DFT results

We ran SevenNet-l3i5 (machine-learned potential) on Co2Pd7Ni5 (P3m1) and found that its stiffness matrix element C44 is 43.82 GPa and its Poisson's ratio (Voigt–Reuss–Hill average) is 0.356.